With r2SCAN+rVV10, we obtain for CuMnSe$_2$ (P$\bar{4}$m2, tetragonal) an enthalpy of formation of -0.51 eV per atom.
With PBEsol, we obtain for Al$_6$Ru$_3$Ti$_2$Hf (Imm2, orthorhombic) a V/N of 14.6 Å3/atom.
Calculations on KBSiS$_4$ (I$\bar{4}$, tetragonal) with PET-OMAD-S (machine-learned potential) yield a compression modulus of 43 GPa.
With PBEsol+D3(BJ), we obtain for Al$_5$AsSb$_4$ (Imm2, orthorhombic) a computed band-gap energy of 0.89 eV.